Simulation summary

gas-phase reaction Ru(hfac)3 → Ru(hfac)2 + hfac, hfac: hexafluoroacetylacetonato / a collision-limit estimate on r²SCAN-D4//PBE0-D3(BJ) (remark: not checked against measurements) / common logarithm of an upper bound on the high-pressure-limit rate constant in s⁻¹ at 200 °C -17.4 / common logarithm of an upper bound on the high-pressure-limit rate constant in s⁻¹ at 300 °C -10.6 / common logarithm of an upper bound on the high-pressure-limit rate constant in s⁻¹ at 400 °C -5.7
nonpolar orthorhombic Pbcn Hf0.5Zr0.5O2 co-doped with 6.25% V on the cation sublattice and 3.12% N on the anion sublattice, cell and ions relaxed to zero stress, single Hf15Zr15V2O62N2 SQS cell / r2SCAN (remark: not checked against measurements) / minimum pseudocubic lattice parameter 4.923 angstrom / intermediate pseudocubic lattice parameter 5.194 angstrom / longest cell edge in the pseudocubic setting 5.719 angstrom
non-crystalline In2O3, O atom (bonded to 3 In; to 4 In without the defect; 3.76 Å from the defect) at interstitial H (charge +1; as a hydroxyl; nearest metals In at 2.6 Å, In at 2.6 Å, In at 2.7 Å, In at 3.1 Å and In at 3.3 Å) / r2SCAN (remark: such values missed their lab check; a learned potential made the glass) / C_Q(¹⁷O) 4.80 MHz / quadrupolar asymmetry parameter η_Q 0.72
gaseous TeS2, name: tellurium disulfide / ωB97M-V//ωB97X-D3(BJ) / S 3p component of the MO emptied upon vertical ionization 95 % / RMS radius of the orbital vacated by vertical ionization 1.7 angstrom
4H-SiC, substitutional Re on the C site, substitutional site 2a, coordination number 4 with Si ligands, mean bond length at the site 1.89 Å / r²SCAN with HSE06 band edges (remark: spin-orbit coupling matters here, and is left out; less sure for a partly filled d or f shell; an unsure finite-size correction; a charge may not be stable; the host's gap may be too narrow) / (+3/+2) charge transition level above the VBM 0.67 eV / (+3/+2) charge transition level below the CBM 2.47 eV
amorphous Ga-Zn mixed oxide with a molar Ga-to-Zn ratio of 5:1, Ga atom (neighbours O at 1.80, 1.83, 1.88 and 1.89 Å; nearest metal Ga at 3.07 Å; 4.41 Å from the defect) at an O vacancy holding one H (charge 0; as H on metal; the missing O was bonded to 3 Ga; nearest metals Ga at 1.6 Å, Ga at 1.7 Å, Ga at 1.9 Å, Zn at 3.2 Å and Ga at 3.3 Å) / HSE06 on r²SCAN geometries (remark: a learned potential made the glass; this form is never the stable one in HSE06) / s-orbital spin population in the atom's PAW sphere 0.010 electrons / atomic p spin population (PAW sphere) 0.011 electrons / on-site d spin population (PAW sphere) 0.002 electrons
cluster of 4 Co atoms on the bare TiN(100) surface, before reaction with the surface / r²SCAN+rVV10 (remark: this method missed its lab check) / energy of the heaped or upright form less the flat-lying form 0.06 eV
amorphous SiO2 with 4.1 OH per nm², C atom (in a molecule with no bond to the surface; bonded to 3 H and Si; one of 3 alike) of intact adsorbed SiMe3(OMe), coverage 0.69 per nm² / PBEsol ΔSCF on r²SCAN+rVV10 geometries (remark: not checked against measurements; one small patch, and a learned potential made the glass; the surface is metastable, as it has a lower form) / core-level C 1s binding-energy shift (relative to C bonded to 3 H and Si in gaseous SiMe3(OMe)) -0.46 eV
Ru (0001), bare, reaction [C4H8S]H* + RuO4 → [C4H8S]ORuO2(OH)* at a full inhibitor layer of butanethiol (bound by BuSH → C4H9S* + ½ H2; 5.7 per nm²), surface cell area 1.57 nm² / rev-vdW-DF2//r²SCAN+rVV10 (remark: not checked against measurements) / apparent activation energy relative to the separated reactants 0.29 eV / ΔE_r for forming the adsorbed products from the non-interacting reactants -1.45 eV
amorphous In-Ga-Zn oxide (In:Ga:Zn = 1:3:2), Zn atom (with a share of the trapped electrons; neighbours O at 1.98, 2.02 and 2.10 Å; nearest metal Ga at 2.47 Å; 1.61 Å from the defect) at an O vacancy holding one H (charge -1; as H on metal; the missing O was bonded to 1 Ga and 3 Zn; nearest metals Ga at 1.6 Å, Zn at 1.6 Å, Ga at 2.0 Å, Ga at 3.2 Å and Ga at 3.3 Å) / r2SCAN (remark: a learned potential made the glass; it may ionize in a larger cell; metals trap two of the electrons, and in HSE06 such forms are almost never as stable as charge +1) / additional s electron count in the atom's sphere compared with its defect-free value 0.08
gas-phase reaction MoEt5 → MoEt4 + Et / a collision-limit estimate on PBE0-D3(BJ) (remark: not checked against measurements) / common logarithm of an upper bound on the high-pressure-limit rate constant in s⁻¹ at 200 °C 9.8 / common logarithm of an upper bound on the high-pressure-limit rate constant in s⁻¹ at 300 °C 11.7 / common logarithm of an upper bound on the high-pressure-limit rate constant in s⁻¹ at 400 °C 13.0
Rh (Fm-3m), magnesium on a rhodium site at a coherent twin boundary (CTB) on (111) / r2SCAN / Bader charge of Mg at the site nearest the fault plane 1.62 e / nearest-neighbor distance of Mg on the site nearest the fault plane 2.703 angstrom / Bader charge on Mg in the bulk-like region far from the fault 1.61 e / nearest-neighbor distance of Mg far from the fault 2.695 angstrom / relaxation volume far from the fault 1.6 Å^3
reaction MoOCl4* + SiCl3* → MoOCl3* + SiCl4* on Si-terminated hexagonal MoSi2(10-11) / RPBE//rev-vdW-DF2 (remark: further bonds break past the saddle) / activation energy relative to the separately adsorbed reactants 0.97 eV
gas-phase dissociation ZnCl(NEtMe)⁻ → Zn(NEtMe)⁻ + Cl / ωB97M-V//ωB97X-D3(BJ) (remark: not checked against measurements) / 0 K dissociation energy 3.77 eV
gas-phase reaction [Nb(NH2)5]2 → 2 Nb(NH2)5 / CCSD(T)//PBE0-D3(BJ) (remark: not checked against measurements) / heat of dissociation at 298 K 137.7 kJ/mol
amorphous InGaZnO4 of low density (5.24 g/cm³), O atom (neighbours Ga at 1.79 Å (which has 4 O), In at 2.10 Å (5 O), In at 2.21 Å (5 O); 2.0 Å from the defect) at an O vacancy holding one H (charge -1; as H on metal; the missing O was bonded to 1 In, 1 Ga and 1 Zn; nearest metals Ga at 1.8 Å, Zn at 2.1 Å, In at 2.3 Å, Zn at 2.9 Å and Zn at 3.2 Å) / r2SCAN (remark: such values missed their lab check; a learned potential made the glass; it may ionize in a larger cell; metals trap two of the electrons, and in HSE06 such forms are almost never as stable as charge +1) / C_Q(¹⁷O) 5.47 MHz / quadrupolar asymmetry parameter η_Q 0.64